Calculated properties

BiSbS3 (Immm) by GGA-PBE -> density of states within about 0.2 eV of the Fermi energy 0.280 states/eV per atom
BeZnS2 (P3m1) by GW (G0W0 from PBE) -> calculated energy gap 4.39 eV
MgGeN2 (P3m1, No. 156) by PET-OMat-S+D3(BJ) (machine-learned potential) -> bulk modulus K 133 GPa
SiGe5N8 (Pm), +3% biaxial strain in the (001) plane, other dimensions held by HSE06@PBE -> calculated energy gap 3.27 eV
Hg2AuBi (F-43m) by r²SCAN -> unit-cell parameter a 7.280 angstrom, ρ 13.90 g cm⁻³, average nearest-neighbour interatomic distance 3.152 angstrom, min. Au–1NN distance 3.152 angstrom, distance from gold to the furthest atom in its first coordination sphere 3.152 angstrom
Pb3Zr2TiO9 (Amm2), -4.5% biaxial strain in the (100) plane by GGA-PBE -> calculated minimum direct energy gap 2.584 eV
SrMnTiSe4 (Imma, No. 74), -3% isotropic strain within the (001) plane by GGA-PBEsol -> unit-cell parameter a 7.466 angstrom, cell parameter along the b axis 7.672 angstrom, c-axis lattice parameter 11.85 angstrom, ρ 4.957 g cm⁻³, average nearest-neighbour interatomic distance 2.541 angstrom, min. Ti–1NN distance 2.516 angstrom
Ti5C3Si2 (C2/m, No. 12), under 3 GPa pressure by r²SCAN -> volume per atom 12.2 A^3/atom
W2In2BC (Amm2, No. 38) by PET-MAD-S 1.6 (machine-learned potential) -> volume per atom 14.6 A^3/atom
Mg3Zn5Te8 (Pmm2, No. 25), 54% unlike-species pairs, Pmm2 ordering by GGA-PBE -> electron effective mass 0.12 m_0
PtInSn (P4/mmm, No. 123) by GGA-PBEsol -> ρ 10.80 g cm⁻³, average nearest-neighbour interatomic distance 2.756 angstrom, unit-cell parameter a 4.538 angstrom, c-axis lattice parameter 12.80 angstrom
VPtSe4 (P2/m, No. 10) by DFT-LDA -> magnetization M 0.20 μB per atom